{"compound": "LiVO2", "space_group": "R-3m", "system": "-3% uniaxial strain along [0001]", "method": "r2SCAN", "calculated energy gap [eV]": 0.00}
{"compound": "sphalerite (ZnS)", "system": "uniaxial strain ε = +1.6% along [111]", "observed": "unstrained ZnS (sphalerite, F-43m): band gap = 3.6 eV (at Γ)", "method": "PBEsol", "calculated energy gap [eV]": 2.01}